We ran r²SCAN on tetragonal Al2O6PbSr (P4/mmm) and found that its lattice parameter a is 3.787 Å, its unit-cell parameter c is 7.477 Å, its density is 6.887 g cm⁻³ and its average distance from each atom to its closest neighbor is 2.033 Å.